{"compound": "m-hafnium dioxide", "system": "Liᵢ defect, charge 0, spin 1/2, about C1 symmetry, nucleus: O with 4 Hf at 2.13 to 2.25 Å, 3.82 Å from the atom with the most spin", "method": "r2SCAN on HSE06 geometries", "remark": "this charge is never the stable one", "quadrupole coupling eQVzz/h of ¹⁷O [MHz]": -0.72, "net spin on the atom (in its Voronoi cell) [electrons]": 0.045}
{"compound": "low quartz (silicon dioxide)", "system": "As_Si–Hᵢ, charge -1, spin 1/2, about C1 symmetry, nucleus: O with 1 Si at 1.60 Å and 1 As at 1.87 Å, 1.87 Å from the atom with the most spin", "method": "r2SCAN on HSE06 geometries", "remark": "this charge is never the stable one", "quadrupole coupling eQVzz/h of ¹⁷O [MHz]": -6.24, "net spin on the atom (in its Voronoi cell) [electrons]": 0.037}